DFT results

* monoclinic O₁₁Y₂Zr₄ [Cm]: DFT (r2SCAN) compression modulus 208 GPa
* rhombohedral CdGe₈S [R3m]: hybrid DFT (HSE06) theoretical band gap 0.5 eV
* SiO2 [C2/c]: DFT-PBEsol compression modulus 55 GPa [expt.: SiO2 (amorphous, fused quartz): bulk modulus 36.4 GPa (ultrasonic)]
* rock-salt thulium monosulphide: linear response in r²SCAN λe-ph 0.76
* TaNbPo6 [Amm2]: r²SCAN+rVV10 modulus of elasticity in shear 23 GPa, Young's modulus E 59 GPa
* rhombohedral lanthanum orthoferrite(11-20) slab: DFT (r2SCAN) surface energy γ 1.1 J/m2
* rhombohedral InSb₅Sn₄ [R3m]: r²SCAN+rVV10 spectral width of the hyperbolic region 0.00 eV, chroma C* 0.0, CIE L* 94, CIELAB red–green component 0.00, b* color value (+ yellow, − blue) 0.0, minimum plasma energy over polarizations 4.92 eV
* LaAgSe2 [P21/c], (011) surface: DFT (r2SCAN) surface energy γ 0.5 J/m2
* monoclinic CuGd₂O₆Ti [P2₁/c]: HSE06, on the structure from r²SCAN+U, of the electrons alone, at long wavelengths refr. index 2.201, double refraction 0.061
* monoclinic AgInO₈Se₂ [C2/m]: AMSET without the carriers' screening of phonons (r²SCAN's bands fitted to HSE06's, with spin-orbit coupling) relative contribution of polar optical phonons to hole scattering in the pure crystal at 900 K 63 %, AMSET peak σS² along the most favorable axis divided by σS² along the least favorable axis at equal p-type doping and 900 K 5.1, p-type PF_max (AMSET, best axis, 900 K) 0.3 μW/(cm K²), AMSET electrical conductivity at 900 K for a hole concentration of 10¹⁹ cm⁻³ 0.00 S/cm, hole mobility at p = 10¹⁹ cm⁻³ and 900 K (AMSET) 0.0 cm²/Vs
* tetragonal Be₂CaZn₉(210) slab [I4₁/amd]: DFT (r2SCAN) surface energy γ 1.2 J/m2
* tetragonal scandium orthotantalate(100) slab [I-4m2]: DFT (r2SCAN) IP 7.2 eV